Simulation summary

compound & space group & method & result \\
\hline
Rh2BeSi & Fm-3m & r²SCAN & mass density 8.75 g/cc; ΔE vs. competing phases 6 meV per atom; atomization energy per atom 5.69 eV atom⁻¹; DOS(E$_{F}$) 0.23 per eV per atom \\
NiBe$_{4}$O$_{5}$ & Cmc2$_{1}$ & r2SCAN+U & shear modulus 132.6 GPa; Young's modulus (Y) 331 GPa \\
Nb$_{2}$Sr$_{2}$O$_{5}$ & I4/mmm & r²SCAN & mass density 5.73 g/cc; ΔE vs. competing phases 62 meV per atom; atomization energy per atom 6.26 eV atom⁻¹; DOS(E$_{F}$) 0.29 per eV per atom \\
Ga$_{3}$MnAc & Pm$\bar{3}$m & SCAN & formation energy from the elements -0.4 eV atom⁻¹ \\